First-principles data

* gaseous Al(NEtMe)3, name: tris(ethylmethylamido)aluminium: ωB97M-V//ωB97X-D3(BJ) (remark: the ion is at best metastable) weight of Al-centered 3p orbitals in the relaxed anion's excess-electron orbital 51 %, weight of Al-centered 3s orbitals in the relaxed anion's excess-electron orbital 20 %, weight of N-centered 2p orbitals in the relaxed anion's excess-electron orbital 12 %, fraction of the relaxed anion's excess-electron orbital outside the occupied free-atom shells 7 %, √⟨r²⟩ of the excess-electron orbital at the anion's equilibrium structure 2.3 Å
* gaseous AlMe2(NH3), name: amminedimethylaluminium: ωB97M-V//ωB97X-D3(BJ) weight of Al-centered 3p orbitals in the relaxed anion's excess-electron orbital 39 %, weight of Al-centered 3s orbitals in the relaxed anion's excess-electron orbital 26 %, weight of H-centered 1s orbitals in the relaxed anion's excess-electron orbital 10 %, weight of C-centered 2p orbitals in the relaxed anion's excess-electron orbital 4 %, fraction of the relaxed anion's excess-electron orbital outside the occupied free-atom shells 16 %, √⟨r²⟩ of the excess-electron orbital at the anion's equilibrium structure 2.6 Å
* gaseous AlMe2(StBu), name: (tert-butanethiolato)dimethylaluminium: ωB97M-V//ωB97X-D3(BJ) weight of Al-centered 3p orbitals in the relaxed anion's excess-electron orbital 46 %, weight of Al-centered 3s orbitals in the relaxed anion's excess-electron orbital 19 %, weight of S-centered 3p orbitals in the relaxed anion's excess-electron orbital 7 %, weight of H-centered 1s orbitals in the relaxed anion's excess-electron orbital 6 %, weight of C-centered 2p orbitals in the relaxed anion's excess-electron orbital 6 %, fraction of the relaxed anion's excess-electron orbital outside the occupied free-atom shells 13 %